Simulation summary

Task: estimate the r2SCAN-D4//PBE0-D3(BJ) result for the gas-phase reaction BCl3 → BCl2 + Cl (remark: not checked against measurements).
Answer: bond dissociation energy at 298 K (as an enthalpy) 481.4 kJ/mol

Task: estimate the CCSD(T)//PBE0-D3(BJ) result for the gas-phase reaction AlH2Cl → AlHCl + H (remark: not checked against measurements).
Answer: bond dissociation energy at 298 K (as an enthalpy) 352.9 kJ/mol

Task: estimate the r2SCAN-D4//PBE0-D3(BJ) result for the gas-phase reaction Hf(NMe2)3(SMe) → Hf(NMe2)3 + SMe (remark: not checked against measurements).
Answer: bond dissociation energy at 298 K (as an enthalpy) 377.8 kJ/mol

Task: estimate the r2SCAN-D4//PBE0-D3(BJ) result for the gas-phase reaction FeCpMe(CO)2 → FeCpMe(CO) + CO (remark: this method missed its lab check).
Answer: bond dissociation energy at 298 K (as an enthalpy) 182.3 kJ/mol

Task: estimate the PBE0-D3(BJ) result for the gas-phase reaction WCl(NMe2)5 → W(NMe2)5 + Cl (remark: the functionals disagree widely).
Answer: bond dissociation energy at 298 K (as an enthalpy) 342.0 kJ/mol and molar reaction entropy Δ_rS_m at 298 K and 1 bar 138 J/(mol K)

Q: What does PBE0-D3(BJ) give for the gas-phase reaction ZrF4 → ZrF3 + F (remark: not checked against measurements)?
A: The bond dissociation energy at 298 K (as an enthalpy) is 638.2 kJ/mol and the molar reaction entropy Δ_rS_m at 298 K and 1 bar is 148 J/(mol K).

Q: What does CCSD(T)//PBE0-D3(BJ) give for the gas-phase reaction MoF5(hmds) → MoF5 + hmds (hmds: bis(trimethylsilyl)amido) (remark: not checked against measurements)?
A: The bond dissociation energy at 298 K (as an enthalpy) is 261.9 kJ/mol.

Q: What does r2SCAN-D4//PBE0-D3(BJ) give for the gas-phase reaction GeMe(NMe2)3 → GeMe(NMe2)2 + NMe2 (remark: not checked against measurements)?
A: The bond dissociation energy at 298 K (as an enthalpy) is 269.5 kJ/mol.

Q: What does PBE0-D3(BJ) give for the gas-phase reaction MoO(OtBu)4 → MoO(OtBu)3 + OtBu (remark: not checked against measurements)?
A: The bond dissociation energy at 298 K (as an enthalpy) is 230.7 kJ/mol and the molar reaction entropy Δ_rS_m at 298 K and 1 bar is 223 J/(mol K).

Q: What does r2SCAN-D4//PBE0-D3(BJ) give for the gas-phase reaction BCl2(NHtBu) → BCl2 + NHtBu (remark: not checked against measurements)?
A: The bond dissociation energy at 298 K (as an enthalpy) is 504.2 kJ/mol.

Q: What does ωB97M(2)//PBE0-D3(BJ) give for the gas-phase reaction Ba(NMe2)2 → Ba(NMe2) + NMe2 (remark: not checked against measurements)?
A: The bond dissociation energy at 298 K (as an enthalpy) is 252.1 kJ/mol.

Q: What does PBE0-D3(BJ) give for the gas-phase reaction Al(vinyl)3 → Al(vinyl)2 + vinyl (remark: not checked against measurements)?
A: The bond dissociation energy at 298 K (as an enthalpy) is 368.9 kJ/mol and the molar reaction entropy Δ_rS_m at 298 K and 1 bar is 180 J/(mol K).